Calculated properties

W-doped MgZnO$_2$ (Pmc2₁), 6.25% W_Mg, 1.3×10²¹ cm⁻³ (ordered alloy, periodic array of neutral dopants, at the undoped r2SCAN lattice, site symmetry m, no spin-orbit coupling) was studied in r²SCAN (remark: not checked against measurements; another form is close in energy, and other methods may prefer it), where its calculated mean energy of the second-lowest majority-spin impurity band in the gap (above the valence band edge) equals 2.65 eV, its calculated bottom of the second-lowest majority-spin impurity band in the gap (above the valence band edge) equals 2.65 eV, its calculated top of the second-lowest majority-spin impurity band in the gap (above the valence band edge) equals 2.66 eV, its filling of the second-lowest majority-spin impurity band in the gap equals 100 %, its share on W of the second-lowest majority-spin impurity band in the gap equals 69 % and its share on W's neighbors of the second-lowest majority-spin impurity band in the gap equals 22 %. Within LAK on r²SCAN geometries, the 4H polytype of SiC (P6₃mc) with manganese substituted for 6.25% of its silicon atoms (3.0×10²¹ dopants per cm³) (periodic array of neutral dopants, site beside 4 C (quasi-cubic), at the undoped r2SCAN lattice, site symmetry 3m, no spin-orbit coupling) (remark: not checked against measurements; another form is close in energy, and other methods may prefer it) is found to have a calculated mean energy of the second-lowest majority-spin impurity band in the gap (above the valence band edge) of 1.82 eV, a calculated bottom of the second-lowest majority-spin impurity band in the gap (above the valence band edge) of 1.33 eV, a calculated top of the second-lowest majority-spin impurity band in the gap (above the valence band edge) of 2.31 eV, a filling of the second-lowest majority-spin impurity band in the gap of 6 %, a share on Mn of the second-lowest majority-spin impurity band in the gap of 50 % and a share on Mn's neighbors of the second-lowest majority-spin impurity band in the gap of 30 %. Within LAK on r²SCAN geometries, the F-43m GaAs host with titanium incorporated at 3.12% of the gallium lattice positions (6.9×10²⁰ cm⁻³) (periodic array of neutral dopants, at the undoped r2SCAN lattice, site symmetry -42m, no spin-orbit coupling) (remark: not checked against measurements; another form is close in energy, and other methods may prefer it) is found to have a calculated mean energy of the second-lowest majority-spin impurity band in the gap (above the valence band edge) of 1.21 eV, a calculated bottom of the second-lowest majority-spin impurity band in the gap (above the valence band edge) of 1.15 eV, a calculated top of the second-lowest majority-spin impurity band in the gap (above the valence band edge) of 1.27 eV, a filling of the second-lowest majority-spin impurity band in the gap of 0.0 %, a share on Ti of the second-lowest majority-spin impurity band in the gap of 81 % and a share on Ti's neighbors of the second-lowest majority-spin impurity band in the gap of 3 %. O-doped BAs (F-43m, 6.25% of As sites substituted, 2.3×10²¹ cm⁻³) (periodic array of neutral dopants, at the undoped r2SCAN lattice, site symmetry mm2, no spin-orbit coupling) was studied in HSE06 on r²SCAN geometries (remark: not checked against measurements; the valence band edge is ill-defined), where its calculated mean energy of the second-lowest majority-spin impurity band in the gap (above the valence band edge) equals 1.16 eV, its calculated bottom of the second-lowest majority-spin impurity band in the gap (above the valence band edge) equals 0.93 eV, its calculated top of the second-lowest majority-spin impurity band in the gap (above the valence band edge) equals 1.48 eV, its filling of the second-lowest majority-spin impurity band in the gap equals 0.0 %, its share on O of the second-lowest majority-spin impurity band in the gap equals 4 % and its share on O's neighbors of the second-lowest majority-spin impurity band in the gap equals 54 %. Within r²SCAN, Zn2SnO4 (P4122) with Ta on 6.25% of the Zn sites (1.5×10²¹ cm⁻³) (periodic array of neutral dopants, site beside 6 O, at the undoped r2SCAN lattice, site symmetry 1, no spin-orbit coupling) (remark: not checked against measurements; its carriers are neither clearly free nor bound) is found to have a calculated mean energy of the second-lowest majority-spin impurity band in the gap (above the valence band edge) of 1.71 eV, a calculated bottom of the second-lowest majority-spin impurity band in the gap (above the valence band edge) of 1.34 eV, a calculated top of the second-lowest majority-spin impurity band in the gap (above the valence band edge) of 1.81 eV, a filling of the second-lowest majority-spin impurity band in the gap of 100 %, a share on Ta of the second-lowest majority-spin impurity band in the gap of 8 % and a share on Ta's neighbors of the second-lowest majority-spin impurity band in the gap of 32 %. cubic BN (F-43m) with Si on 3.12% of the N sites (2.7×10²¹ cm⁻³) (periodic array of neutral dopants, at the undoped r2SCAN lattice, site symmetry 3m, no spin-orbit coupling) was studied in r²SCAN (remark: not checked against measurements; another form is close in energy, and other methods may prefer it), where its calculated mean energy of the second-lowest majority-spin impurity band in the gap (above the valence band edge) equals 1.80 eV, its calculated bottom of the second-lowest majority-spin impurity band in the gap (above the valence band edge) equals 1.63 eV, its calculated top of the second-lowest majority-spin impurity band in the gap (above the valence band edge) equals 2.04 eV, its filling of the second-lowest majority-spin impurity band in the gap equals 100 %, its share on Si of the second-lowest majority-spin impurity band in the gap equals 26 % and its share on Si's neighbors of the second-lowest majority-spin impurity band in the gap equals 31 %.